Sn2GeRuS4 [P1] / r2SCAN meta-GGA / shear elastic modulus 35 GPa / modulus of elasticity 88 GPa
HgCdAs2P2 [C222] / r2SCAN+rVV10 / shear elastic modulus 23 GPa / modulus of elasticity 60 GPa
PbHfTiSnO6 [R3m] / r2SCAN meta-GGA / shear elastic modulus 48 GPa / modulus of elasticity 128 GPa
CuGa3P2Se2 [No. 115] / r2SCAN meta-GGA / shear elastic modulus 42 GPa / modulus of elasticity 108 GPa
Ag4ZnAl3 [No. 187] / r2SCAN meta-GGA / shear elastic modulus 35 GPa / modulus of elasticity 95 GPa
CdZnHf2N4 [P3m1] / r2SCAN+rVV10 / shear elastic modulus 71.1 GPa / modulus of elasticity 190 GPa
Be3As2 [No. 122] / r2SCAN+rVV10 / shear elastic modulus 65 GPa / modulus of elasticity 155 GPa
K2BaBeI6 [No. 36] / r2SCAN meta-GGA / shear elastic modulus 4 GPa / modulus of elasticity 11 GPa
AgCuHgGeTe4 [No. 82] / r2SCAN meta-GGA / shear elastic modulus 18 GPa / modulus of elasticity 47 GPa
MoP [P-6m2] / r2SCAN+D4 / shear elastic modulus 150 GPa / modulus of elasticity 371 GPa
CaZrSiF2 [P3m1] / r2SCAN meta-GGA / shear elastic modulus 41 GPa / modulus of elasticity 104 GPa
GaZrNbO6 [No. 82] / r2SCAN meta-GGA / shear elastic modulus 92 GPa / modulus of elasticity 236 GPa
LaMg2TaN4 [No. 121] / r2SCAN meta-GGA / shear elastic modulus 53 GPa / modulus of elasticity 139 GPa
Ho5RhAu9 [I4mm] / r2SCAN meta-GGA / shear elastic modulus 40 GPa / modulus of elasticity 107 GPa
Ba6SrCa2Al6O18 [No. 166] / r2SCAN meta-GGA / shear elastic modulus 54 GPa / modulus of elasticity 137 GPa
Y3Ge7 [No. 65] / r2SCAN meta-GGA / shear elastic modulus 44 GPa / modulus of elasticity 110 GPa